Compound & System & Functional & Remark & Result \\
\hline
SiH2CH3 adsorbed on Ni/Si-terminated NiSi(111) precovered with 0.6 iPr-dad per nm² & 1.54 nm² cell, iPr-dad: 1,4-diisopropyl-1,4-diazabutadiene & optB88-vdW//rev-vdW-DF2 & the same calculation in rev-vdW-DF2 missed its lab check on clean surfaces & formation energy relative to CH$_4$(g), SiH$_4$(g) and H$_2$(g) -0.79 eV \\
interstitial oxygen in low-density amorphous InGaZnO$_4$ (5.24 g/cm³) & at a site where it rests at charge 0 as a peroxide ion, with O bonded to Ga at 1.93 Å, Zn at 2.25 Å, In at 2.48 Å, and O bonded to Zn at 2.11 Å, In at 2.15 Å, Zn at 2.38 Å, Fermi level at the conduction band minimum, against ½O2 & HSE06 & a learned potential made the glass; not checked against measurements, and a related check on crystals missed; one site in one model; includes a lasting rearrangement of the glass & E$_{form}$, charge state -2 -1.83 eV \\
AlH(hfac) adsorbed on Al/Cu-terminated η2-CuAl(001) (axes b < c < a) & hfac: hexafluoroacetylacetonate & r2SCAN+rVV10//rev-vdW-DF2 & the same calculation in rev-vdW-DF2 missed its lab check; some starts fell apart, so it may be short-lived & E$_{form}$ (ref. Al(s), H$_2$O(g), CH$_4$(g), HF(g), H$_2$(g)) 6.20 eV \\
an O vacancy near the interface of amorphous ZrO2 on amorphous Al2O3 & 3.2 Å into the amorphous ZrO2 from interface 1, at a site bonded to 3 Zr, Fermi level at the VBM of amorphous ZrO2, against O2 molecules & r²SCAN & one site in one model; not checked against measurements & E$_{form}$(q = +1) 2.31 eV; E$_{form}$(q = 0) 5.96 eV \\
an N vacancy near the interface of SiO2 on Si3N4 (model 2) & 6.3 Å into the amorphous Si3N4 from interface 2, at a site bonded to 3 Si, Fermi level at the VBM of amorphous Si3N4, against N2 molecules & HSE06 & one site in one model; the defect moves or rebonds away from this site; not converged with the cell's size; not checked against measurements & E$_{form}$(q = -2) 9.88 eV; E$_{form}$(q = -3) 13.84 eV \\
V_P near the interface of Al$_2$O$_3$ with the In-terminated (001) face of InP & 2.0 Å into the InP from interface 1, the upper cation-terminated (001) face of InP against Al2O3, at a site bonded to 4 In, Fermi level at the VBM of InP, against black P & r²SCAN & one site in one model; not checked against measurements & E$_{form}$(q = +3) 1.67 eV; E$_{form}$(q = +2) 1.92 eV \\
extra carbon atom in an interstitial position near the SiO$_2$/SiC(1$\bar{1}$00) boundary (4H polytype) & 1.0 Å into the amorphous SiO2 from interface 2, bonded to 1 C + 1 O at charge +2, bonded to 1 C + 1 O + 1 Si at charge -2, Fermi level at the VBM of 4H-SiC, against graphite & HSE06 & one site in one model; not converged with the cell's size; not checked against measurements & E$_{form}$(q = -2) 9.20 eV \\
Ru(tmm)(CO)2 adsorbed on Al/Ru-terminated RuAl(110) & tmm: trimethylenemethane & rev-vdW-DF2 & this method missed its lab check & formation energy relative to Ru(s), CH$_4$(g), H$_2$O(g) and H$_2$(g) 5.34 eV \\
CH$_3$O/Ru(0001) with 2.5 acac nm⁻² preadsorbed & 1.59 nm² cell, acac: acetylacetonate & rev-vdW-DF2 & this method missed its lab check on clean surfaces & formation energy relative to CH$_4$(g), H$_2$O(g) and H$_2$(g) 0.51 eV \\
cyclic CCHCHCHCHCH adsorbed on the Ir(100) surface & - & r2SCAN+rVV10//rev-vdW-DF2 & the same calculation in rev-vdW-DF2 missed its lab check & formation energy with CH$_4$(g) and H$_2$(g) as reference states 5.08 eV \\
SiCH3 adsorbed on Si-terminated IrSi(011) (axes b < a < c) precovered with 12.7 Si per nm² & 1.57 nm² cell & optB88-vdW//rev-vdW-DF2 & the same calculation in rev-vdW-DF2 missed its lab check on clean surfaces; the surface itself rearranges & formation energy relative to CH$_4$(g), SiH$_4$(g) and H$_2$(g) -0.20 eV; E$_{ads}$ − E$_{ads}$(clean surface), positive if weaker 0.55 eV \\
an O vacancy near the interface of SiO2 on GaN(1-100) & 4.5 Å into the amorphous SiO2 from interface 1, at a site bonded to 2 Si, Fermi level at the VBM of GaN, against O2 molecules & HISS & one site in one model; not converged with the cell's size; not checked against measurements & E$_{form}$(q = +2) 3.26 eV \\
O_i near the a-HfO$_2$/a-InGa$_3$Zn$_2$O$_8$ interface & 5.9 Å into the amorphous InGa3Zn2O8 from interface 1, bonded to 1 Ga + 1 O + 1 Zn at charge 0, bonded to 3 Ga at charge -2, Fermi level at the VBM of amorphous InGa3Zn2O8, against O2 molecules & r²SCAN & one site in one model; includes a wider rearrangement of the stack; not converged with the cell's size; its depth differs with its charge; not checked against measurements & E$_{form}$(q = -2) 2.82 eV \\
interstitial Cl in amorphous In-Ga-Zn oxide (In:Ga:Zn = 2:3:1) & at a site where it rests at charge -1 as a chloride ion, with Cl bonded to In at 2.55 Å, In at 2.76 Å, Fermi level at the conduction band minimum, against ½Cl2 & HSE06 & a learned potential made the glass; not checked against measurements; one site in one model; includes a lasting rearrangement of the glass & E$_{form}$, charge state -1 -0.56 eV \\
near-interface H_i at the InP(001)/pseudomorphic In$_{0.5}$Ga$_{0.5}$As interface & 7.0 Å into the InP from interface 1, bonded to 1 P at charge +1, bonded to 1 In at charge -1, Fermi level at the VBM of In0.5Ga0.5As, against H2 molecules & HISS & one site in one model; its depth differs with its charge; not checked against measurements & E$_{form}$(q = +1) 0.42 eV; E$_{form}$(q = -1) 2.49 eV \\
C2 adsorbed on Al/Rh-terminated RhAl(110) precovered with 15.8 Al per nm² & 1.01 nm² cell & r2SCAN+rVV10//rev-vdW-DF2 & the same calculation in rev-vdW-DF2 missed its lab check on clean surfaces; the surface itself rearranges & formation energy with CH$_4$(g) and H$_2$(g) as reference states 4.71 eV; E$_{ads}$ − E$_{ads}$(clean surface), positive if weaker 0.75 eV \\
ZrF adsorbed on Si-terminated ZrSi2(021) (axes c < a < b) & - & RPBE//rev-vdW-DF2 & the same calculation in rev-vdW-DF2 missed its lab check & E$_{form}$ (ref. Zr(s), HF(g), H$_2$(g)) -2.68 eV \\
NH2NH adsorbed on Mo(110) precovered with 3.6 PF3 per nm² & 1.12 nm² cell & RPBE//rev-vdW-DF2 & the same calculation in rev-vdW-DF2 missed its lab check on clean surfaces & formation energy with NH$_3$(g) and H$_2$(g) as reference states 0.16 eV; E$_{ads}$ − E$_{ads}$(clean surface), positive if weaker -0.40 eV \\
H interstitial near the o-HfO$_2$(100)/a-Al$_2$O$_3$ interface & 3.5 Å into the amorphous Al2O3 from interface 1, bonded to 1 O at charge +1, bonded to 2 Al at charge -1, Fermi level at the VBM of orthorhombic HfO2, against H2 molecules & HISS & one site in one model; its depth differs with its charge; not checked against measurements & E$_{form}$(q = +1) -3.87 eV \\
interstitial H near the interface of ZrO2/SiO2 on Si(001) & 0.7 Å into the amorphous SiO2 from interface 2, the first interface of SiO2 with ZrO2, bonded to 1 O at charge +1, bonded to 1 Zr at charge -1, Fermi level at the VBM of Si, against H2 molecules & r²SCAN & one site in one model; not checked against measurements & E$_{form}$(q = +1) -0.16 eV \\
atomic Al adsorbed on Al-terminated θ-CuAl2(001) precovered with 8.2 F per nm² & slab cell with a surface area of 1.83 nm² & rev-vdW-DF2 & this method missed its lab check on clean surfaces; the surface itself rearranges; may include a further rebuilding of the surface & formation energy relative to the Al bulk phase 0.47 eV \\
CHC(O)CHCC/Rh(100) & - & RPBE//rev-vdW-DF2 & the same calculation in rev-vdW-DF2 missed its lab check & formation energy relative to CH$_4$(g), H$_2$O(g) and H$_2$(g) 7.81 eV \\
Si_Hf defect near the interface between amorphous HfO$_2$ and the amorphous In$_3$GaZn$_2$O$_8$ beneath it & 0.2 Å into the amorphous In3GaZn2O8 from interface 1, at a site bonded to 6 O, Fermi level at the VBM of amorphous In3GaZn2O8, against Si and hcp Hf & r²SCAN & one site in one model; not checked against measurements & E$_{form}$(q = +1) 3.27 eV \\
In_i near the a-HfO$_2$/a-InGaZn$_4$O$_7$ interface & 6.0 Å into the amorphous HfO2 from interface 1, bonded to 6 O at charge +3, bonded to 1 Hf + 3 O at charge +1, Fermi level at the VBM of amorphous InGaZn4O7, against tetragonal In & HISS & one site in one model; a hybrid's energy for a metal is a doubtful reference; not checked against measurements & E$_{form}$(q = +3) -9.56 eV; E$_{form}$(q = +1) -0.91 eV \\